| Compound | Symmetry | Case | Theory | Remark | Result |
|---|---|---|---|---|---|
| Sn₂Au₃Mg₈(010) surface | Cmmm, No. 65 | 13.7 Å film | mBEEF | doubtful: it includes the strain energy of another functional's geometry | surface energy per unit area 0.81 J/m2 |
| Ga₄In₅Zn(100) surface | C2/m, No. 12 | 8.4 Å film | r²SCAN | doubtful | surface energy per unit area 0.39 J/m2 |
| Rb2Ba3Cu2Sb2S10 | P-1 | As substituting for S (next to 1 Sb), 1 in 20 | HSE06 | - | unit-cell parameter a 7.442 angstrom; lattice parameter b 8.927 angstrom; cell parameter along the c axis 9.404 angstrom; mean distance between the dopant and the closest atom 2.563 angstrom; volume change per atom 1.670 % |
| InSiTe₃ | P3̄1m, No. 162 | Rh substitutional on Te (RhTe), 1 in 18 | MACE-MPA-0+D3(BJ) (machine-learned potential) | - | ΔE_sub 1.48 eV |
| SnAuMg₂ | P4/mmm, No. 123 | - | LDA | - | electronic DOS in a window of about ±0.4 eV centered on the Fermi energy 0.336 states/eV per atom |
| potassium bisulfide (KHS) | Cmcm, No. 63 | Sb substitutional on S (SbS), 1 in 8 | r²SCAN | - | ΔE_sub 3.13 eV |
| InK₄Cl₅ | I4/m, No. 87 | - | HSE06 | - | crystallographic density D_x 2.304 g/cm³; average nearest-neighbor distance 3.170 angstrom; unit-cell parameter a 10.08 angstrom; cell parameter along the c axis 6.363 angstrom; mean Cl–neighbor distance (6 nearest neighbors) 3.186 angstrom |
| InPd₂AgAu | Cm, No. 8 | - | r²SCAN | - | electronic DOS in a window of about ±0.4 eV centered on the Fermi energy 0.417 states/eV per atom |
| Ag2HgSiSe3Te | Cm | (010) surface, 8.3 Å film | vdW-DF2 | - | calculated smallest valence-to-conduction band gap at the same k-point 1.268 eV |
| Cu₈Pt | I4/mmm, No. 139 | neutral Cu vacancy (VCu) (next to 10 Cu and 2 Pt), 27-atom cell | r²SCAN | - | electronic DOS in a window of about ±0.4 eV centered on the Fermi energy 0.315 states/eV per atom |
| Pt₂IrLa₃ | C2/m, No. 12 | - | rev-vdW-DF2 | - | electronic DOS in a window of about ±0.4 eV centered on the Fermi energy 0.581 states/eV per atom |
| ZrHfSSe₃ | Cm, No. 8 | atomically thin sheet, 1 layer | HSE06+D3 | - | IP 6.30 eV |
| ZrY₂O₅ | C2/c, No. 15 | N substitutional on O (NO) (site 3 of 3), 1 in 20 | TASK | - | calculated E_LUMO − E_HOMO 1.800 eV |
| CrPSe4 | P-1 | - | TASK | - | maximum site-projected spin moment 3.491 Bohr magnetons |
| Mg₄Ca₃(101) surface | I4/mmm, No. 139 | 7.4 Å film | MEAM (force field) | - | surface energy per unit area 0.64 J/m2 |
| Ni₄PdPt₂(112̄0) surface | R3m, No. 160 | 6.6 Å film | EAM (force field) | - | surface energy per unit area 2.09 J/m2 |